Computed values

We ran DFT (PBEsol) on Pb$_{Sn}$ (site 2 of 3) in Sn$_3$Si$_{13}$ in Pm, No. 6 (1 in 6) and found that its substitutional energy is 0.77 eV.
When As$_{Te}$ in Ga$_2$S$_2$Te in I4$_1$md, No. 109 (1 in 6) is calculated with DFT (PBEsol), the substitutional energy is 1.34 eV.
We ran r2SCAN meta-GGA on Sn substituting for Mn (next to 3 F and 3 S) in LiMn3S4F2 in P-3m1 (1 in 9) (remark: doubtful: it includes the strain energy of another functional's geometry) and found that its substitutional energy is 1.50 eV.
We ran PET-OMat-S (machine-learned potential) on Bi$_{Ge}$ (site 2 of 2) in Zn$_3$Ga$_2$Ge$_3$N$_8$ in Cmm2, No. 35 (1 in 6) and found that its substitutional energy is 3.77 eV.
We ran r2SCAN meta-GGA on In$_{Mg}$ in MgZr$_6$Al in P4/mmm, No. 123 (1 in 4) and found that its substitutional energy is -1.38 eV.
We ran HSE06 hybrid DFT on Fe$_{Ru}$ in TaRuP in Pnma, No. 62 (1 in 8) and found that its substitutional energy is 1.60 eV.
When Ga substituting for Sb (6-fold site) in Sb4Te3 in R-3m (1 in 16) is calculated with SCAN+rVV10 (remark: doubtful: it includes the strain energy of another functional's geometry), the substitutional energy is -0.20 eV.
When Se$_{Sb}$ in InAl$_3$P$_2$Sb$_2$ in Cmm2, No. 35 (1 in 8) is calculated with AM05 (remark: doubtful: it includes the strain energy of another functional's geometry), the substitutional energy is -0.49 eV.